DFT results

MnRh (Pm-3m) / DFT-r2SCAN / strain ε of the best symmetry-retaining coincidence lattice with Si(111) 3.6 % / minimal coincident interface area (MCIA) with Si(111) at 2% tolerance 103 Å² / misfit strain for the best simple symmetry-preserving match to Si(111) 10.3 % / misfit strain for the best simple lattice match to Si(111) 10.3 %